Q: What does PET-MAD (a learned potential, unrelaxed) give for boron replacing silicon at site 2 (surrounded by 1 Ti and 3 Si) in atomic plane 2 of sample 16 of an amorphous Ti₀.₅₀Si₀.₅₀ contact on silicon?
A: The bulk-to-site segregation energy is 0.0632 eV.

Task: estimate the r2SCAN (VASP, relaxed) result for Ga for Si in plane 4 (site 4, with 4 Si as neighbours) at a contact of amorphous Ti0.33Si0.67 on Si, sample 2.
Answer: bulk-to-site segregation energy -0.436 eV, change in n-type Schottky barrier height 0.689 eV and ΔV on dopant incorporation -1.47 Å3

Q: What does r2SCAN (our DFT code, unrelaxed, k points: 4) give for substitutional Al on Ge site 3 (4 Ti, 2 Ge and 1 Si neighbors) in the amorphous Ti₀.₅₀(Si,Ge)0.50 contact film on Si₀.₅Ge₀.₅ (sample 4)?
A: The bulk-to-site segregation energy is -0.317 eV and the change in n-type Schottky barrier height is 0.0654 eV.

Q: What does PET-MAD (a learned potential, unrelaxed) give for wide sample 8 of the contact of amorphous Ti₀.₅₀Si₀.₅₀ on silicon with Si replaced by As at plane 4, site 1 (4 Si neighbours)?
A: The bulk-to-site segregation energy is -0.219 eV.

Task: estimate the r2SCAN (VASP, relaxed, spin orbit: False) result for sample 6 of the contact of amorphous Ti₀.₅₀(Si,Ge)0.50 on Si₀.₅Ge₀.₅ with Ge replaced by Sb at plane 4, site 3 (1 Ge and 3 Si neighbours).
Answer: bulk-to-site segregation energy -0.492 eV, change in n-type Schottky barrier height -0.608 eV and ΔV on dopant incorporation 7.87 Å3

Q: What does PET-MAD (a learned potential, unrelaxed) give for Se for Si in the film (site 2, with 2 Ti, 1 Ge and 3 Si as neighbours) at a contact of amorphous Ti0.50(Si,Ge)0.50 on Si0.5Ge0.5, sample 9?
A: The bulk-to-site segregation energy is -1.06 eV.

Q: What does r2SCAN (VASP, relaxed) give for sample 2 of the contact of amorphous Ti₀.₅₀Ge₀.₅₀ on germanium with Ge replaced by Sb at plane 4, site 1 (4 Ge neighbours)?
A: The bulk-to-site segregation energy is -0.375 eV, the change in n-type Schottky barrier height is -0.600 eV and the ΔV on dopant incorporation is 9.91 Å3.

Q: What does r2SCAN (VASP, relaxed) give for a substitutional indium impurity at the a-Ti₀.₆₂(Si,Ge)0.38-on-Si₀.₅Ge₀.₅ contact (sample 1, atomic plane 3, Si site 1, first shell of 2 Ge and 2 Si)?
A: The bulk-to-site segregation energy is -0.231 eV, the change in n-type Schottky barrier height is 0.331 eV and the ΔV on dopant incorporation is 8.12 Å3.

Q: What does r2SCAN (VASP, relaxed) give for As for Ge in the film (site 5, with 2 Ti, 2 Ge and 2 Si as neighbours) at a contact of amorphous Ti0.50(Si,Ge)0.50 on Si0.5Ge0.5, sample 11?
A: The bulk-to-site segregation energy is -0.877 eV, the change in n-type Schottky barrier height is -0.0251 eV and the ΔV on dopant incorporation is 1.52 Å3.

Q: What does PET-MAD (a learned potential, unrelaxed) give for sample 1 of the junction between amorphous Ti₀.₃₃Si₀.₆₇ and the underlying Si with one C atom in an interstice of the film (site 1, coordination shell of 2 Ti and 2 Si)?
A: The bulk-to-site segregation energy is 0.0556 eV.

Task: estimate the HSE06 + SOC result for Ga for Ge in the film (site 7, with 7 Ti and 1 Ge as neighbours) at a contact of amorphous Ti0.50Ge0.50 on Ge, sample 1.
Answer: bulk-to-site segregation energy 0.17 eV and change in n-type Schottky barrier height 0.0212 eV

Task: estimate the r2SCAN (VASP, relaxed, force limit: 0.01) result for the Se_Si impurity at film site 14 in wide sample 6 of the Si/a-Ti₀.₅₀Si₀.₅₀ interface (local coordination 5 Ti + 2 Si).
Answer: bulk-to-site segregation energy -1.75 eV, change in n-type Schottky barrier height 0.0118 eV and ΔV on dopant incorporation 2.80 Å3